Simulation summary

Compound	Functional	Remark	Result
cyclo[CH(SiCl2)CHCHCHCH]* -> (Cp)* + SiCl2* on Si-terminated Mo3Si(110)	rev-vdW-DF2	the barrier may be far too high, as the path may not begin at the reactant's lowest pose	stretched Si-C bond length in the TS geometry (bond breaking) 3.10 angstrom; TS imaginary mode frequency with a frozen slab (absolute value) 36 cm⁻¹; net Bader charge on the adsorbate in the activated complex -0.65 e; ZPE correction to the forward barrier 0.01 eV
cyclo[CH(SiH3)CHCHCHCH]* -> (Cp)* + SiH3* on Si-terminated TaSi2(10-12)	rev-vdW-DF2	-	stretched Si-C bond length in the TS geometry (bond breaking) 2.54 angstrom; TS imaginary mode frequency with a frozen slab (absolute value) 135 cm⁻¹; net Bader charge on the adsorbate in the activated complex -0.81 e; ZPE correction to the forward barrier -0.06 eV
reaction cyclo[CH(Si)CHCHCHCH]* → (Cp)* + Si* on Si-terminated CoSi2(111)	rev-vdW-DF2	-	stretched Si-C bond length in the TS geometry (bond breaking) 2.50 angstrom; TS imaginary mode frequency with a frozen slab (absolute value) 42 cm⁻¹; net Bader charge on the adsorbate in the activated complex -0.21 e; ZPE correction to the forward barrier -0.04 eV
the reaction Si(CH3)2(N(CH3)2)* → Si(CH3)(N(CH3)2)* + CH3* on Mo(110)	rev-vdW-DF2	-	stretched Si-C bond length in the TS geometry (bond breaking) 2.31 angstrom; TS imaginary mode frequency with a frozen slab (absolute value) 246 cm⁻¹; net Bader charge on the adsorbate in the activated complex -0.47 e; ZPE correction to the forward barrier -0.05 eV
reaction cyclo[CH(Si)CHCHCHCH]* → (Cp)* + Si* on Sc/Si-terminated ScSi(010) (axes c < a < b)	rev-vdW-DF2	the saddle has no imaginary mode on a rigid slab	stretched Si-C bond length in the TS geometry (bond breaking) 2.04 angstrom; net Bader charge on the adsorbate in the activated complex -1.24 e; ZPE correction to the forward barrier -0.04 eV
cyclo[CH(SiI3)CHCHCHCH](ad) → C5H5(ad) + SiI3(ad) reaction on the Si termination of TiSi(210) (unit cell with b < c < a)	rev-vdW-DF2	close to its periodic image, so may depend on the cell's size	stretched Si-C bond length in the TS geometry (bond breaking) 2.39 angstrom; TS imaginary mode frequency with a frozen slab (absolute value) 115 cm⁻¹; net Bader charge on the adsorbate in the activated complex -1.16 e; ZPE correction to the forward barrier -0.06 eV
reaction cyclo[CH(SiCl3)CHCHCHCH]* → (Cp)* + SiCl3* on Ni/Si-terminated NiSi(010) (axes b < a < c)	rev-vdW-DF2	-	stretched Si-C bond length in the TS geometry (bond breaking) 2.80 angstrom; TS imaginary mode frequency with a frozen slab (absolute value) 82 cm⁻¹; net Bader charge on the adsorbate in the activated complex -1.53 e; ZPE correction to the forward barrier -0.07 eV
reaction Si(CH3)2(N(C(CH3)(NCH(CH3)2))(CH(CH3)2))* → Si(CH3)(N(C(CH3)(NCH(CH3)2))(CH(CH3)2))* + CH3* on Cu(111)	rev-vdW-DF2	a lower path, on which other bonds change too, may exist; the barrier may be too low, as DFT didn't follow the whole path	stretched Si-C bond length in the TS geometry (bond breaking) 2.79 angstrom; TS imaginary mode frequency with a frozen slab (absolute value) 119 cm⁻¹; net Bader charge on the adsorbate in the activated complex -0.05 e; ZPE correction to the forward barrier -0.11 eV